First-principles data

Task: estimate the GGA-PBEsol result for SrNiSnGe2 [I4mm].
Answer: mean atomic volume 20 Å³ per atom

Q: What does r2SCAN meta-GGA give for PtPbAsO6 [No. 149]?
A: The mean atomic volume is 13 Å³ per atom.

Task: estimate the sX-LDA result for NaInSTe [Cc].
Answer: mean atomic volume 30 Å³ per atom

Task: estimate the DFT-LDA result for ZrPdGe2 [P4/nmm].
Answer: mean atomic volume 16 Å³ per atom